nickel monoaluminide (Pm-3m, No. 221), atomic O adsorbate on the (110)-oriented surface, unreconstructed, with the step along [1-11], on the vicinal (5 4 -1) surface with terraces 10.5 Å wide, one O per 9.9 Å of step, with O in the terrace's middle, bonded to 2 Al of the terrace and 1 Ni of the terrace
functional: DFT-PBEsol
height above the unrelaxed terrace, the lower of its 2 distinct values: 1.11 Å
vertical distance above the unrelaxed terrace plane, larger of 2 distinct values: 1.12 Å
nearest-neighbor O–Al distance (smaller of 2 distinct values): 1.80 Å
longer of the 2 distinct O–Al nearest-neighbour distances: 1.81 Å